B2 Na4 O5 [C2/c] was studied in r2SCAN, where its rms displacement along one axis at 0 K (Na) equals 0.065 Å, its rms displacement along one axis at 0 K (B) equals 0.055 Å and its rms displacement along one axis at 0 K (O) equals 0.063 Å.
Electrons in half-Heusler NbIrGe [F-43m] was studied in HSE06 with spin–orbit coupling, where its Seebeck coefficient at 900 K (doping 1e+18 per cm³) equals -579 μV/K, its Seebeck coefficient at 900 K (doping 1e+19 per cm³) equals -385 μV/K, its Seebeck coefficient at 900 K (doping 1e+20 per cm³) equals -200 μV/K and its Seebeck coefficient at 900 K (doping 1e+21 per cm³) equals -91 μV/K.